Calculated properties

- La5P4As in No. 71, (100) face, 8.5 Å film: DFT-HSE06 ionization energy 3.66 eV
- AgAlTe2, film with its surfaces parallel to the (010) planes, about 9 Å thick ({110} on the underlying cubic axes), with S for the outermost Te: DFT-PBEsol ionization energy 5.84 eV